{"formula": "Re3Pt12Cu", "sg": "P4/mmm", "xc": "DFT-PBEsol", "elastic tensor component C33 [GPa]": 399.1, "elastic tensor component C44 [GPa]": 136.8, "Voigt-Reuss-Hill Poisson ratio ν_VRH": 0.335, "isotropic aggregate VP [km/s]": 4.617, "transverse wave speed cT in a polycrystalline solid [km/s]": 2.299, "Debye temperature ΘD from the average sound velocity [K]": 313.6}
{"formula": "V3Ta2Al", "sg": "P4/mmm", "case": "in the unit cell of V3W2Al", "xc": "DFT-PBEsol", "elastic tensor component C33 [GPa]": 327.8, "elastic tensor component C44 [GPa]": 62.61, "Voigt-Reuss-Hill Poisson ratio ν_VRH": 0.353, "isotropic aggregate VP [km/s]": 5.460, "transverse wave speed cT in a polycrystalline solid [km/s]": 2.600, "Debye temperature ΘD from the average sound velocity [K]": 359.8}